Simulation summary

| Crystal | Symmetry | Case | Theory | Remark | ²⁹Si Fermi contact term [MHz] | Axial component b of the ²⁹Si hyperfine tensor (A∥ = a + 2b) [MHz] |
|---|---|---|---|---|---|---|
| β-silicon nitride | - | Au<sub>i</sub> defect, charge 0, spin 1/2, about C3h symmetry, nucleus: Si with 4 N at 1.72 to 1.75 Å, 3.09 Å from the atom with the most spin, mean of 6 alike | PBEsol on HSE06 geometries | the isotropic part lacks core polarization | -1.28 | -0.62 |
| diamond cubic Si | Fd-3m | Ge on Si's site next to interstitial C, charge -1, spin 1/2, about Cs symmetry, nucleus: Si with 4 Si at 2.32 to 2.36 Å, 3.69 Å from the atom with the most spin, mean of 2 alike | HSE06 | the isotropic part lacks core polarization | -22.3 | -2.61 |